Br⁺ fragment ion production via e⁻ + BBr2(SH) → BBr(SH) + Br⁺ + 2e⁻ in the gas phase was studied in ωB97M-V//ωB97X-D3(BJ) (remark: not checked against measurements), where its 0 K thermochemical threshold energy equals 15.94 eV.
Within one-shot HSE06 on r²SCAN+rVV10 orbitals and geometries, a free-standing (-111) film of 3 cation layers cut from monoclinic (P21/c) ZrO2 (bare) (remark: not checked against measurements; the k-mesh can miss a band edge) is found to have an E_vac − E_VBM averaged over both surfaces of 7.59 eV, an electron affinity E_vac − E_C (avg. of both sides) of 2.29 eV and a computed energy gap (counting any surface states) of 5.3 eV.
Within RPBE, silicon segregated at the Mo(001)∥TiN(001) coincidence interface (one impurity atom per 0.79 nm², near-coincidence match of 8:9 surface cells, in-plane rotation 45°, misfit accommodated by straining TiN -0.7% and -0.7%) (remark: not checked against measurements; an idealized interface, with no sites tried inside the TiN) is found to have a segregation energy at the most stable site, relative to a substitutional site in bulk Mo (negative = favorable segregation) of -1.73 eV.
Within B2GP-PLYP-D3(BJ)//ωB97X-D3(BJ), the gas-phase dissociative ionization e⁻ + TaCl3(NEtMe) → TaCl2(NEtMe) + Cl⁺ + 2 e⁻ (remark: not checked against measurements; a ground state's spin is unsure) is found to have a 0 K thermochemical threshold energy of 17.59 eV.
Within PBEsol, orthorhombic MoRhP (Pnma, #62) (r2SCAN-optimized geometry with lattice parameters b < a < c) is found to have a G/A (ballistic) across (001) of 0.217 ×10¹⁵ S/m², a G/A (ballistic) across (100) of 0.240 ×10¹⁵ S/m², a G/A (ballistic) across (010) of 0.390 ×10¹⁵ S/m², a G/A (ballistic) across (110) of 0.348 ×10¹⁵ S/m², a G/A (ballistic) across (101) of 0.240 ×10¹⁵ S/m² and a G/A (ballistic) across (011) of 0.358 ×10¹⁵ S/m².
Within HSE06+rVV10 on r²SCAN+rVV10 geometries, one Ti adatom on free-standing graphene with an isolated C vacancy at a biaxial tensile strain of 6% (remark: the same calculation in r2SCAN+rVV10 missed its lab check) is found to have an E_sheet + E_free atom − E_sheet+atom at the most stable site of 8.89 eV, a saddle-point energy for passing through, measured from the free-atom limit of -7.17 eV, an energy relative to an adatom on the pristine sheet at its deepest site of -6.74 eV and a transition-state energy for passing through the sheet, relative to an adatom on the pristine sheet of -5.02 eV.
gaseous InMe2(NHtBu)⁺ (doublet, cation of: (tert-butylamido)dimethylindium) was studied in ωB97X-D3(BJ), where its In–C distance (center to ligand) equals 2.100 angstrom, its In–N distance equals 2.279 angstrom, its C–In–C angle equals 156 deg and its C-In-N bond angle equals 102 deg.
gaseous GaH2(NMe2) was studied in PBE0-D3(BJ), where its Ga-H bond distance, center to ligand equals 1.546 angstrom, its Ga-N bond distance, center to ligand equals 1.810 angstrom, its intrinsic atomic orbital partial charge on the central gallium equals 0.57 e and its q_Bader(Ga), central atom equals 1.29 e.
Within r²SCAN with a full core hole, an O atom (neighbours Ga at 1.87 Å (which has 4 O), Zn at 1.92 Å (3 O), Zn at 1.95 Å (4 O), Zn at 2.14 Å (4 O)) in amorphous indium gallium zinc oxide with an atomic ratio of In:Ga:Zn = 1:3:6 (defect-free quenched configuration #2, spectral broadening 1 eV, measured ZnO peak used as the energy calibration standard) (remark: such values missed their lab check; a learned potential made the glass) is found to have an oxygen K-edge XAS onset (0.25 Mb cross-section threshold) of 532.82 eV, an E_centroid (O K-edge XAS, 528–548 eV) of 539.05 eV, a photon energy of the 1st of 3 absorption maxima at the oxygen K edge of 534.8 eV, an absorption peak position E_peak at the O K edge (peak 2 of 3) of 540.3 eV and an energy of the 3rd of 3 absorption maxima at the oxygen K edge of 546.2 eV.
gaseous RhF3⁺ (doublet, cation of: rhodium trifluoride) was studied in ωB97M-V//ωB97X-D3(BJ) (remark: a ground state's spin is unsure), where its relative electronic energy of the quartet state (doublet = 0) equals 0.04 eV.
Within ωB97M-V//ωB97X-D3(BJ), the gas-phase reaction Si(CH3)3(N(CH3)2) + cyclo[CH2SiH2CH2SiH2] → Si(CH3)3(CH2SiH2CH2SiH2N(CH3)2) (second reactant: a molecular model of a carbosilane ring of two Si; surface modeled: a low-k organosilicate) (remark: not checked against measurements) is found to have a H(TS) − H(separated reactants) at 298 K on the singlet (S = 0) surface of 129.7 kJ mol⁻¹.
Within transition-state theory on r²SCAN+rVV10, the reaction [CH3S]* + MoO2Cl2 → Cl* + [CH3S]MoO2Cl at a full inhibitor layer of methanethiol (bound by MeSH + OH* → CH3S* + H2O; 4.5 per nm²), less one molecule per cell, on a-Al2O3 (7.2 OH/nm²) (1.11 nm² periodic slab, gas held at 10 Pa) (remark: not checked against measurements; one patch of a glass that a learned potential made; the slab has a lower form; with estimated vibrations) is found to have a base-10 logarithm of the per-site net rate in s⁻¹ at 250 °C, assuming no competing reactions of 1.2, a base-10 logarithm of the per-site net rate in s⁻¹ at 400 °C, assuming no competing reactions of 0.6 and a base-10 logarithm of the per-site net rate in s⁻¹ at 550 °C, assuming no competing reactions of 0.2.
Within rev-vdW-DF2, Al(CH2CHCH2)(C2H5)2* → Al(CH2CHCH2)(C2H5)* + C2H5* on Al/Rh-terminated RhAl(110) (remark: this method puts whole depositions too far uphill; a bond is so stretched that an adsorbate may be little more than its pieces) is found to have a reaction energy with each species adsorbed separately of -0.20 eV.
Within LDA, perovskite CaTiO3 with 1 V_Ca + 1 V_O per 8 f.u. (lowest-energy configuration found, zero stress, space group Pm, pseudocubic axes a ≤ b ≤ c, single-domain response at 0 K and constant strain) (remark: the same calculation in r2SCAN+rVV10 missed its lab check; functionals disagree over twofold along one direction; functionals give different space groups; the cell is polar, so this may be a frozen ferroelectric's response; r2SCAN+rVV10 overestimates undoped CaTiO3's permittivity) is found to have a min. principal dielectric constant (static) of 45.3, a second-largest eigenvalue of the total (electronic + ionic) dielectric tensor of 70.7 and a largest principal static dielectric constant of 254.
Within HSE06-D3(BJ)//r²SCAN+rVV10 with a ωB97M-V cluster correction, the etch step (*Ge)(*Si)SiCl2 + HCl(g) → (*Si)SiCl3 + *GeH (HCl breaking the Si-Ge back bond; once the site has reacted with 1 HCl) on 2×1-reconstructed Si0.5Ge0.5(100) surface, one Cl per dimer atom (1.22 nm^2 surface supercell) (remark: not checked against measurements; includes the strain of a crowded layer; one random arrangement of the alloy; other bonds change too) is found to have a reaction energy ΔE_r from the isolated reactants to the product of 0.76 eV.
H_i point defect near the interface of a-Hf0.5Zr0.5O2 on a-SiO2 (within amorphous Hf0.5Zr0.5O2, 4.5 Å off interface 1, attached to 1 O in charge state q = +2, to 1 Hf and 1 Zr in charge state q = -2, electron chemical potential at the VBM of a-Hf0.5Zr0.5O2, H2 molecules as reference) was studied in HISS (remark: one site in one model; its depth differs with its charge; not checked against measurements), where its formation energy (q = -1) equals 4.87 eV.
An O atom (bonded to 1 In, 2 Ga and 1 Zn; 3.99 Å from the defect) at interstitial H (charge +1; as a hydroxyl; nearest metals Zn at 2.4 Å, In at 2.5 Å, In at 2.8 Å, Ga at 2.9 Å and Zn at 2.9 Å) in amorphous indium gallium zinc oxide with an atomic ratio of In:Ga:Zn = 1:3:2 was studied in r2SCAN (remark: such values missed their lab check; a learned potential made the glass), where its oxygen-17 quadrupolar coupling C_Q equals -2.19 MHz and its η (EFG) equals 0.58.
Within r2SCAN, substitutional cobalt on the ruthenium site in cubic RuTi (Pm-3m, #221) is found to have a Co Bader charge of -0.83 e, a μ(Co) of 1.51 μ_B, a defect relaxation volume of -1.5 Å3, a shortest Co-Ti interatomic distance of 2.64 angstrom and a shortest Co-Ru interatomic distance of 3.06 angstrom.
The reaction [C2H3O2]* + HfCl4 → Cl* + [C2H3O2]HfCl3 at a full inhibitor layer of acetic acid (bound by AcOH + NH2* → C2H3O2* + NH3; 4.3 per nm²), less one molecule per cell, on amorphous Si3N4 with 4.3 NH2 and 4.3 NH per 100 Å² of surface (1.16 nm² periodic slab, gas held at 10 Pa) was studied in transition-state theory on rev-vdW-DF2//r²SCAN+rVV10 (remark: not checked against measurements; its edge-sharing tetrahedra may be unusually reactive; one patch of a glass that a learned potential made; the slab has a lower form; with estimated vibrations), where its decadic logarithm of the rate coefficient in s⁻¹ for reaction out of the adsorbed state at 250 °C equals -8.6.
*NiO(CH2CHCH2) → *Ni(CH2CHCH2) + *O over Ni(111) was studied in r²SCAN+rVV10//rev-vdW-DF2 (remark: this method puts whole depositions too far uphill), where its reaction energy with each species adsorbed separately equals 0.45 eV.
Within rev-vdW-DF2//r²SCAN+rVV10, bis(cyclopentadienyl)cobalt adsorbed on Co (0001), bare (simulation cell cross-section 0.84 nm²) (remark: this method missed its lab check on desorption; crowded by its periodic images; the adsorbed molecule has a nearly broken bond) is found to have an adsorption energy for molecular (undissociated) adsorption, negative if favorable of -1.42 eV.
A surface O atom (bonded to Si, and to Mo of the adsorbate; 0.5 Å below the adsorbate-free surface's top heavy atom) beside the adsorbed product of the step O-Mo(NtBu)2(NMe2)* + H2O → O-Mo(NtBu)2(OH)* + HNMe2 (earlier: Mo(NtBu)2(NMe2)2 binds at O-H and loses NMe2 as HNMe2) on OH-terminated α-cristobalite SiO2(101) bearing 4.9 single Si–OH groups per square nanometer (adsorbate coverage of 0.61 per nm²) was studied in HSE06 ΔSCF on r²SCAN+rVV10 geometries (remark: its lab check passed, but had no case like this; the product may have lower forms), where its O 1s binding energy (referenced to the vacuum level of the adsorbate-free surface, calibrated to one measured line) equals 536.86 eV and its O 1s relative binding energy (substrate line set to zero) equals -1.09 eV.
oxygen vacancy in amorphous Ga2O3 (simulation cell of 180 atoms, sample ID 7) was studied in r2SCAN (remark: a learned potential made the glass; not checked against measurements; corrected for the glass's own relaxation), where its long-range diffusion barrier relative to the most stable site, q = +2 equals 1.51 eV.
Within r²SCAN+rVV10, an inhibitor layer of acetylacetone (enol) (bound by Hacac + OH* → C5H7O2* + H2O) on amorphous TiO2 with 4.1 OH per nm² (1.46 nm² cell) (remark: this method missed its lab check on layers' densities and losses; one patch of a glass that a learned potential made; sensitive to the site) is found to have a reaction energy per newly adsorbed molecule as the surface density rises from 0 to 0.7 molecules/nm² of -1.05 eV, a reaction energy per newly adsorbed molecule as the surface density rises from 0.7 to 1.4 molecules/nm² of -0.66 eV, a reaction energy per newly adsorbed molecule as the surface density rises from 1.4 to 2 molecules/nm² of -0.08 eV and a reaction energy per newly adsorbed molecule as the surface density rises from 2 to 2.7 molecules/nm² of 0.13 eV.
An O atom (bonded to 3 In and 1 Ga; 2.62 Å from the defect) at an O vacancy holding one H (charge +1; as H on metal; the missing O was bonded to 2 In and 1 Ga; nearest metals Ga at 1.8 Å, In at 2.3 Å, In at 2.4 Å, Ga at 3.3 Å and In at 3.4 Å) in a-InGaZnO4 (low density, 5.24 g/cc) was studied in r2SCAN (remark: not checked against measurements; a learned potential made the glass; without the cell's charged background, about 0.2 eV higher per unit of positive charge; with the core hole its sign may differ), where its initial-state O 1s core-level binding energy shift relative to the O average in the defect-free film equals 0.70 eV and its O 1s binding energy shift in the initial-state approximation, relative to the same atom without the defect equals 0.58 eV.
gaseous TiCl(NH3) (name: amminechlorotitanium) was studied in r²SCAN-D4//ωB97X-D3(BJ) (remark: not checked against measurements), where its vertical detachment energy of the anion equals 0.60 eV.
Within r²SCAN-D4//ωB97X-D3(BJ), the unimolecular decomposition of RuH2F(g) to RuH2(g) and F(g) (remark: not checked against measurements; a species has a lower, rearranged form) is found to have an energy required to break the bond at T = 0 K of 4.35 eV.
The reaction HfCp(NMe2)3 → C11H22HfN3* + H* (by C-H scission; HfCp(NMe2)3 = (cyclopentadienyl)tris(dimethylamido)hafnium) at a full inhibitor layer of acetic acid (bound by AcOH → C2H3O2* + ½ H2; 7.6 per nm²), less one molecule per cell, on Ru (0001), bare (simulation cell cross-section 1.57 nm²) was studied in r²SCAN+rVV10 (remark: not checked against measurements; a product has no bond to the surface, and might desorb), where its adsorbed-product state energy with respect to the isolated reactants equals 0.26 eV.
the gas-phase dissociative electron attachment e⁻ + In(O)Me → InO⁻ + CH3 was studied in r²SCAN-D4//ωB97X-D3(BJ) (remark: not checked against measurements), where its 0 K thermochemical threshold energy equals -0.09 eV.
an isolated pair of neutral Na and Lu atoms (lowest electronic state found, positive if the Lu end is positive) was studied in scalar-relativistic r²SCAN, where its permanent dipole moment (PDM) at R = 0.25 Å equals -2.86 D, its permanent dipole moment (PDM) at R = 0.3 Å equals 1.24 D, its permanent dipole moment (PDM) at R = 0.35 Å equals 1.95 D, its permanent dipole moment (PDM) at R = 0.4 Å equals 1.88 D, its permanent dipole moment (PDM) at R = 0.45 Å equals 1.78 D and its permanent dipole moment (PDM) at R = 0.5 Å equals 1.60 D.
Within r²SCAN molecular dynamics, the recoil ejection of Br from the surface of H-terminated Si(100)-(2×1) (initially one H per dimer atom) with 3.4 H atoms per nm² replaced by Br (5.018 eV primary knock-on atom Br in the topmost position, 1 Br–Si bond to the slab, directed along the normal toward vacuum, 1.18 nm² cell, 0 K, one simulation) is found to have an E_kin,⊥ of the Br atom at 16.19 fs of 4.18 eV, an E_kin,⊥ of the Br atom at 31.59 fs of 3.14 eV, an E_kin,⊥ of the Br atom at 53.59 fs of 2.00 eV, an E_kin,⊥ of the Br atom at 77.79 fs of 1.19 eV and an E_kin,⊥ of the Br atom at 110.79 fs of 0.75 eV.
Within PBEsol, β1-Cu3Al (Fm-3m, #225) (remark: not checked against measurements; the lattice has imaginary phonons at 295 K in one or more functionals) is found to have a G/A (ballistic) across (001) of 1.05 ×10¹⁵ S/m², a G/A (ballistic) across (110) of 1.03 ×10¹⁵ S/m², a G/A (ballistic) across (111) of 1.09 ×10¹⁵ S/m² and a mean ballistic G/A, averaged over all planes of 1.05 ×10¹⁵ S/m².